Simulation summary

formula, symmetry, theory, result
Sc5Pd2In4, Pbam, r2SCAN, volume 21 Å³ per atom
NaCeC2O6, Pmc2_1, r2SCAN+U, "electrons per atom (filled shells, Ce 5d) 1.1; band centre from the valence band top (filled shells, Ce 5d) -5.56 eV; electrons per atom (filled shells, Ce 4f) 1.2; band centre from the valence band top (filled shells, Ce 4f) -0.21 eV; electrons per atom (filled shells, C 2p) 1.4; band centre from the valence band top (filled shells, C 2p) -7.78 eV"
VZr3F15, R-3c, r2SCAN+U, nearest neighbours (V–F) 1.96 Å; nearest neighbours (Zr–F) 2.07 Å
Ni4Ca3B4N3, I4/mmm, r2SCAN, plasma frequency 3.18 eV; rms Fermi velocity 3.49 ×10⁵ m/s; resistivity times mean free path 18.9 ×10⁻¹⁶ Ω m²; lowest plasma frequency 1.54 eV; highest plasma frequency 3.74 eV; resistivity times mean free path along best axis 14.1 ×10⁻¹⁶ Ω m²